Computed values

Within r2SCAN, tetragonal ScNbAl6 (space group P4/mmm, No. 123) is found to have a magnetic moment of 0.0 μB/atom. Within r2SCAN, RbRuO3 (space group R-3) is found to have a magnetic moment of 0.0 μB/atom. Within r2SCAN, Nb3Mo3Si2 (space group R32) is found to have a magnetic moment of 0.0 μB/atom. A15 V3Co was studied in PBE, where its magnetic moment equals 0.0 μB/atom.